We ran optB88-vdW on half-Heusler CuMgBi and found that its lowest q = 0 optical phonon frequency ν_opt (minus sign if imaginary) is 134.0 cm^-1.
When Ca₂Pd₃Al (R3̄m, #166) is calculated with r2SCAN meta-GGA, the lowest q = 0 optical phonon frequency ν_opt (minus sign if imaginary) is 87.21 cm^-1.
We ran HISS on BaCd₂Sb (P4mm, #99) and found that its lowest q = 0 optical phonon frequency ν_opt (minus sign if imaginary) is 43.27 cm^-1.
We ran MACE-MPA-0 (machine-learned potential) on Nb3Co4Zn (R-3m) (on the lattice of Cr3Co4Zn) and found that its lowest q = 0 optical phonon frequency ν_opt (minus sign if imaginary) is 86.64 cm^-1.
When Sc6BiAs2Se3 (C2/m) is calculated with PET-OMat-S (machine-learned potential), the lowest q = 0 optical phonon frequency ν_opt (minus sign if imaginary) is 58.07 cm^-1.
We ran HSE06 hybrid DFT on Ru3Al2Sn (P-3m1) (on the lattice of Fe3Al2Sn) and found that its lowest q = 0 optical phonon frequency ν_opt (minus sign if imaginary) is 143.0 cm^-1.
When LiNaZnS₂ (C2/c, #15) is calculated with DFT (PBEsol), the lowest q = 0 optical phonon frequency ν_opt (minus sign if imaginary) is 60.60 cm^-1, the ⟨ε∞⟩ is 3.914 and the mean long-wavelength refractive index is 1.978.
When LaPd₄Zn₂ (I4/mmm, #139) is calculated with DFT (PBEsol), the lowest q = 0 optical phonon frequency ν_opt (minus sign if imaginary) is 63.93 cm^-1, the phonon-limited in-plane resistivity ρab at 300 K is 12.06 uOhm cm, the phonon resistivity ρph parallel to c at T = 300 K is 18.32 uOhm cm, the electron-phonon mass enhancement parameter λ is 0.293 and the mean free path le of conduction electrons at 300 K is 10.75 nm.